Simulation summary

Q: What does r2SCAN meta-GGA give for Ti3Nb2Zn3 in Immm?
A: The Ti 3d orbital occupancy per atom is 3.1, the occupied Ti 3d band center relative to the Fermi level is -1.43 eV, the Nb 4d orbital occupancy per atom is 4.5, the occupied Nb 4d band center relative to the Fermi level is -1.86 eV, the Zn 3d orbital occupancy per atom is 9.9 and the occupied Zn 3d band center relative to the Fermi level is -7.19 eV.

Q: What does r2SCAN meta-GGA give for CeFeH5 in Immm?
A: The H 1s orbital occupancy per atom is 1.1 and the occupied H 1s band center relative to the Fermi level is -4.65 eV.

Q: What does r2SCAN meta-GGA give for FeRhPd6 in P4/mmm?
A: The Fe 3d orbital occupancy per atom is 6.3, the occupied Fe 3d band center relative to the Fermi level is -4.01 eV, the Rh 4d orbital occupancy per atom is 8.2, the occupied Rh 4d band center relative to the Fermi level is -2.29 eV, the Pd 4d orbital occupancy per atom is 9.3 and the occupied Pd 4d band center relative to the Fermi level is -2.93 eV.

Q: What does r2SCAN+rVV10 give for C14H19NO2 in P21?
A: The N 2p orbital occupancy per atom is 3.4 and the occupied N 2p band center relative to the valence band maximum is -4.52 eV.